Simulation summary

At the MS0 level, BaSr5In2Ga2Sn4 [C2] (remark: doubtful: it includes the strain energy of another functional's geometry) shows a ΔH_mix relative to Ba3InGaSn2 (Imm2) and Sr3InGaSn2 (Imm2) of 5.943 meV per atom.